Simulation summary

PET-OMAD-S (machine-learned potential) run on CaZnAs (space group C2/m), (010) slab, 6.3 Å thick film finished: surface energy = 0.6 J/m^2